formula  functional  hydrogenic donor ionization energy E_D [meV]  hydrogenic donor radius [angstrom]  total (electronic + ionic) dielectric constant ε_0 for screening of a point charge
calcite-type GaBO₃  DFT-r2SCAN  125.2  5.87  9.9